Computed values

With transition-state theory on r2SCAN+rVV10, we obtain for the reaction Ru(acac)2(CO)2 → Ru(acac)2(CO)* + CO (Ru(acac)2(CO)2 = bis(acetylacetonato)dicarbonylruthenium) at a full inhibitor layer of bis(dimethylamino)dimethylsilane (bound by SiMe2(NMe2)2 + H* → SiC4H12N* + C2H7N; 2.1 per nm²) on amorphous SiO2 with 4.1 OH/nm² (1.45 nm² periodic slab, gas held at 10 Pa) (remark: not checked against measurements; one patch of a glass that a learned potential made; the slab has a lower form; with estimated vibrations) a log₁₀ of the Arrhenius prefactor for the surface reaction starting from the adsorbed state, in s⁻¹, at 250 °C of 11.0 and a log k (base 10, k in s⁻¹) for the surface reaction from the adsorbed state at 250 °C of -11.6. Calculations on the reaction O-[C3H9Si]* + Hf(NMe2)4 → O-Hf(NMe2)3* + [C3H9Si]NMe2 (Hf(NMe2)4 = tetrakis(dimethylamido)hafnium) at a full inhibitor layer of (dimethylamino)trimethylsilane (bound by SiMe3(NMe2) + H* → SiC3H9* + C2H7N; 3.0 per nm²), less one molecule per cell, on hydroxylated monoclinic ZrO2(-111) with 4.5 bridging OH nm⁻² (1.33 nm² periodic slab, gas held at 10 Pa) with transition-state theory on r2SCAN+rVV10 (remark: not checked against measurements; from a constrained structure, not a true saddle; with estimated vibrations) yield a log₁₀ of the Arrhenius prefactor for the surface reaction starting from the adsorbed state, in s⁻¹, at 250 °C of 13.1 and a log k (base 10, k in s⁻¹) for the surface reaction from the adsorbed state at 250 °C of -4.1. Calculations on the reaction O-[C6H15Si]* + MoCl5 → O-MoCl4* + [C6H15Si]Cl at a full inhibitor layer of butyl(dimethylamino)dimethylsilane (bound by SiMe2(nBu)(NMe2) + H* → SiC6H15* + C2H7N; 2.7 per nm²), less one molecule per cell, on amorphous Al2O3 with 7.2 OH/nm² (1.11 nm² periodic slab, gas held at 10 Pa) with transition-state theory on r2SCAN+rVV10 (remark: not checked against measurements; from a constrained structure, not a true saddle; one patch of a glass that a learned potential made; the reference layer relaxed to a lower form; the slab has a lower form; the true top may be higher; with estimated vibrations) yield a log₁₀ of the Arrhenius prefactor for the surface reaction starting from the adsorbed state, in s⁻¹, at 400 °C of 13.2 and a log k (base 10, k in s⁻¹) for the surface reaction from the adsorbed state at 400 °C of 0.2. With transition-state theory on r2SCAN+rVV10, we obtain for the reaction Hf(NMe2)4 → Hf(NMe2)3* + NMe2* (Hf(NMe2)4 = tetrakis(dimethylamido)hafnium) at a full inhibitor layer of ethanol (bound by EtOH → C2H5O* + ½ H2; 6.7 per nm²), less one molecule per cell, on bare (110) face of tungsten (1.48 nm² periodic slab, gas held at 10 Pa) (remark: not checked against measurements; from a constrained structure, not a true saddle; the reference layer relaxed to a lower form; with estimated vibrations) a log₁₀ of the Arrhenius prefactor for the surface reaction starting from the adsorbed state, in s⁻¹, at 250 °C of 8.2 and a log k (base 10, k in s⁻¹) for the surface reaction from the adsorbed state at 250 °C of -19.2. With transition-state theory on r2SCAN+rVV10, we obtain for the reaction Et2S → C2H5S* + C2H5* (Et2S = diethyl sulfide) on bare (111) face of copper (0.88 nm² periodic slab, gas held at 10 Pa) (remark: this method missed its lab check on sticking probabilities; a structure isn't fully relaxed; with estimated vibrations) a log₁₀ of the Arrhenius prefactor for the surface reaction starting from the adsorbed state, in s⁻¹, at 250 °C of 13.4 and a log k (base 10, k in s⁻¹) for the surface reaction from the adsorbed state at 250 °C of 0.2. With transition-state theory on r2SCAN+rVV10, we obtain for the reaction [C4H9S]* + MoOF4 → F* + [C4H9S]MoOF3* at a full inhibitor layer of butanethiol (bound by BuSH → C4H9S* + ½ H2; 5.9 per nm²) on bare (110) face of molybdenum (1.54 nm² periodic slab, gas held at 10 Pa) (remark: not checked against measurements; from a constrained structure, not a true saddle; the adsorbed precursor is ionized, so this holds only at about one per cell; the top may be a constrained point on the way into the layer; with estimated vibrations) a log₁₀ of the Arrhenius prefactor for the surface reaction starting from the adsorbed state, in s⁻¹, at 400 °C of 12.2 and a log k (base 10, k in s⁻¹) for the surface reaction from the adsorbed state at 400 °C of 4.0. With transition-state theory on r2SCAN+rVV10, we obtain for the reaction SiMe3(NMe2) → SiMe3* + NMe2* (with further changes of bonds; SiMe3(NMe2) = (dimethylamino)trimethylsilane) on Cu2O(100) with 5.6 bridging OH/nm² (model of native copper oxide) (1.43 nm² periodic slab, gas held at 10 Pa) (remark: this method missed its lab check on sticking probabilities; with estimated vibrations) a log₁₀ of the Arrhenius prefactor for the surface reaction starting from the adsorbed state, in s⁻¹, at 250 °C of 11.9 and a log k (base 10, k in s⁻¹) for the surface reaction from the adsorbed state at 250 °C of -2.6. Calculations on the reaction [C4H9O3P]H* + HfCl4 → [C4H9O3P]HfCl3* + HCl at a full inhibitor layer of butylphosphonic acid (bound by BuPO3H2 + OH* → PC4H10O3* + H2O; 3.3 per nm²), less one molecule per cell, on amorphous HfO2 with 6.7 OH/nm² (1.19 nm² periodic slab, gas held at 10 Pa) with transition-state theory on r2SCAN+rVV10 (remark: not checked against measurements; one patch of a glass that a learned potential made; the reference layer relaxed to a lower form; with estimated vibrations) yield a log₁₀ of the Arrhenius prefactor for the surface reaction starting from the adsorbed state, in s⁻¹, at 250 °C of 13.1 and a log k (base 10, k in s⁻¹) for the surface reaction from the adsorbed state at 250 °C of 4.5.